Computed values

- dissociation of adsorbed HCN into CN* and H* on Si-terminated C54 TiSi2(111): optB88-vdW//rev-vdW-DF2 (remark: not checked against measurements; the surface itself rearranges) energy change of the surface reaction, each species adsorbed on its own 0.64 eV